According to DFT-r2SCAN, tetragonal RuO$_{2}$ (ruthenium oxide) (P4$_{2}$/mnm) (rutile-type structure, shear on (110) along [001], other stresses relaxed) (remark: this method missed its lab check; run without spin, though a magnetic state lies lower at the highest stress; in r2SCAN an instability sets in before the peak) has a normalized ideal shear strength τ$_{max}$/G of 0.243.